DFT results

compound, space group, case, method, remark, ionization potential [eV]
ordered AlSe₀.₅S₀.₅, "R3m, no. 160", "isolated sheet, 1-layer-thick film", PBE0@PBE, doubtful, 6.89
ordered W₀.₅Mo₀.₅S₂, "C2/m, no. 12", "isolated sheet, layer count 2", PBE+D3(BJ), -, 5.37